## amorphous As2Se3, reaction As-As + HF → As-F + H-As of one molecule with one As-As bond, at one 2.57 Å bond picked for a low product, with the attacked As bonded to 2 Se and 1 As, and the leaving As to 2 Se and 1 As at angles of 97° and 98° to the bond, at the transition state
r2SCAN+rVV10 results
remark: a learned potential made the glass; other bonds change too; a higher saddle may lie on the way
imaginary wavenumber with the rest of the glass held still: 516 cm-1
distance from the attacked As to the leaving As: 2.52 Å
distance from the attacked As to the molecule's F: 3.73 Å
distance from the molecule's F to the transferred H: 1.47 Å
distance from the leaving As to the transferred H: 1.58 Å

## reaction Ti(N(CH3)2)2Cl2* → Ti(CH3NCH2)(N(CH3)2)Cl2* + H* on Si-terminated C54-TiSi2(111) precovered with 8.8 Si per nm², supercell area of 1.36 nm²
optB88-vdW//rev-vdW-DF2 results
remark: the same calculation in rev-vdW-DF2 missed its lab check on clean surfaces' barriers
activation barrier from the adsorbed reactant: 0.94 eV
energy of the transition state relative to the gas-phase reactant: -0.03 eV

## monoclinic hafnium dioxide, S_O–W_Hf complex, charge 0, spin 1, on the O site with 3 Hf at a mean 2.08 Å, about C1 symmetry, nucleus: Hf with 7 O at 2.04 to 2.23 Å, 3.49 Å from the atom with the most spin
DD-PBE0 on HSE06 geometries results
remark: hardly checked against measurements for such a metal; the isotropic part lacks core polarization
isotropic ¹⁷⁷Hf hyperfine coupling a: 5.59 MHz
axial ¹⁷⁷Hf hyperfine coupling b (A∥ = a + 2b): 0.27 MHz

## BN (space group F-43m), Co on B's site, charge +1, spin 1/2, about Cs symmetry, nucleus: N with 3 B at 1.52 to 1.57 Å and 1 Co at 1.74 Å, 1.74 Å from the atom with the most spin
HSE06 hybrid DFT results
net p spin on the atom (in its PAW sphere): 0.060 electrons

## Si2H6* → SiH3SiH2* + H* on Si-terminated IrSi(011) (b < a < c) with 7.6 Si nm⁻² preadsorbed, supercell area of 1.57 nm²
RPBE//rev-vdW-DF2 results
remark: not checked against measurements
reaction energy (each species adsorbed separately): -0.98 eV

## an O vacancy with added NH near the interface of amorphous SiO2 on amorphous InGaZnO4 (model 2), 2.3 Å into the amorphous InGaZnO4 from interface 1
r2SCAN meta-GGA results
remark: one site in one model; a metastable level in HSE06; the glass itself may hold the carrier; the passivant doesn't stay bonded at the defect; the defect moves or rebonds away from this site; includes a wider rearrangement of the stack; an unsure charge correction; the same calculation in HSE06 missed its lab check
transition level above valence band of amorphous InGaZnO4 (+5/+4): 0.98 eV
transition level above valence band of amorphous InGaZnO4 (+4/+3): 0.39 eV

## aqueous cleavage of the Si-B bond of Si(OH)3-BH3⁻ (a cluster model of boron-doped silicon) by F⁻, dissociative mechanism, 3 additional explicit waters, etchant concentration 1 mol/L
ωB97M-V/SMD//B3LYP-D4 results
remark: this method missed its lab check; continuum solvation is poor at so high a charge
Gibbs energy barrier at 25 °C (largest rise from the reactants or any minimum reached first): 153.5 kJ/mol
log10 of the Eyring rate per bond in s⁻¹ (25 °C, 1 mol/L of etchant): -14.1
log10 of the second-order Eyring rate constant per bond in L mol⁻¹ s⁻¹ (25 °C, dilute limit): -14.1

## wurtzite gallium(III) nitride (space group P6_3mc), Sn_Ga–V_N complex, most favourable atomic arrangement for each defect charge
DD-r2SCAN results
remark: not checked against measurements
lowest principal value of the elastic dipole (positive if it expands the crystal) (charge +1, Fermi level at the valence band top): 1.6 eV
middle principal value of the elastic dipole (positive if it expands the crystal) (charge +1, Fermi level at the valence band top): 5.0 eV
highest principal value of the elastic dipole (positive if it expands the crystal) (charge +1, Fermi level at the valence band top): 12.0 eV

## indium(III) phosphide (space group F-43m), P vacancy at the P core of the 60° perfect dislocation, Burgers vector 1/2⟨110⟩, line along ⟨110⟩, glide plane (111), core structure: glide set, with a 5/7 ring and a single period, one defect per 16.7 Å of line
HSE06 on r2SCAN geometries results
remark: the same calculation in r2SCAN missed its lab check in Si; includes the potential of a charged line, which depends on the cell
binding energy to the dislocation (positive if they attract, charge +1): 2.18 eV
binding energy to the dislocation (positive if they attract, charge -1): 2.14 eV

## the transition state of the gas-phase silylation Al(CH3)2Cl + Si2Cl6 → Al(SiCl3)(CH3)2 + SiCl4, singlet path
ωB97X-D3(BJ) results
Si-Cl distance (forming bond): 2.11 Å
Si-Cl Mayer bond order (forming bond): 0.96

## β-Si3N4(0001) with NH2 and NH coverages of 6.0 and 6.0 nm⁻², band of the Si-N stretch of NH bonded to Mo and Si (mixed with the Si-N stretch of NH2 bonded to Si; Mo-N stretch of NH bonded to Mo and Si; one mode per cell) at the reacting site after the step N-H* + Mo(NtBu)2(NMe2)2 → N-Mo(NtBu)2(NMe2)* + HNMe2, 1.5 nm² surface cell
DFT (PBEsol) results
remark: such values missed their lab check in r2SCAN+rVV10; the product may have lower forms
harmonic wavenumber: 864 cm-1

## 4H-silicon carbide, vanadium dopant on a Si site paired with interstitial C, 4H polytype, charge +2, spin 1/2, on the quasi-cubic site of Si, about Cs symmetry, nucleus: V with 5 C at 1.78 to 2.13 Å and 3 Si at 2.47 to 2.56 Å, part of the defect and with the most spin
HSE06 hybrid DFT results
remark: not checked against measurements
quadrupole coupling eQVzz/h of ⁵¹V: -10.5 MHz
field-gradient asymmetry η: 0.39

## the reaction CNH2* → NH2* + C* on Pt(111)
rev-vdW-DF2 results
C-N distance in the transition state (breaking bond): 2.22 Å
magnitude of the transition state's imaginary frequency (rigid slab): 271 cm-1
net Bader charge on the adsorbate in the transition state: -0.32 e
zero-point correction to the forward barrier: -0.04 eV

## organosilicate glass (SiCOH) with one methyl group to each Si (modelled as Si22C22O33H66), reaction Si-CH3 + HBr → Si-Br + CH4 of one molecule with one Si-CH3 bond, at one 1.84 Å bond picked for a low transition state, with the attacked Si bonded to 3 O and 1 C, and the leaving C to 3 H and 1 Si at angles of 111°, 111° and 112° to the bond
r2SCAN+rVV10 results
remark: barely checked against measurements; the glass is a bond-switching model; probably about 0.2 eV too low, to judge by coupled cluster on molecules
transition-state energy (relative to the free gas and the empty glass): 1.00 eV
activation barrier (from the molecule's lowest state beside the bond): 1.49 eV

## a-SiO2 with 1.4 free OH/nm², one impact of a neutral 50 eV Ar atom, tilted 75° from normal incidence, impact parameter 1.09 Å relative to O 0.7 Å under the top and 0.87 Å relative to Si 1.7 Å under the top, 0 K, depth referenced to the highest host atom (negative above)
r2SCAN molecular dynamics results
remark: the total energy wasn't well conserved; one trajectory, not a mean; a learned potential made the glass
kinetic energy of the projectile (at 25.9 fs): 50.00 eV
kinetic energy of the projectile (at 30.1 fs): 49.92 eV
kinetic energy of the projectile (at 55.2 fs): 50.00 eV
kinetic energy of the projectile (at 80.3 fs): 50.06 eV
kinetic energy of the projectile (at 102.3 fs): 23.71 eV
kinetic energy of the projectile (at 139 fs): 24.55 eV

## In-site-doped InP (F-43m) with 6.1×10²⁰ Zr atoms per cm³ (3.12% of that sublattice), neutral dopants in periodic images, cell of undoped host at r2SCAN+rVV10, -42m, no SOC
r2SCAN meta-GGA results
remark: not checked against measurements; another form is close in energy, and other methods may prefer it; dopant states pin the Fermi level, so the carrier count is an estimate
mean energy of the lowest majority-spin Zr d level in the conduction band (above the valence band edge): 1.35 eV
bottom of the lowest majority-spin Zr d level in the conduction band (above the valence band edge): 1.28 eV
top of the lowest majority-spin Zr d level in the conduction band (above the valence band edge): 1.41 eV
filling of the lowest majority-spin Zr d level in the conduction band: 95 %
share on Zr of the lowest majority-spin Zr d level in the conduction band: 63 %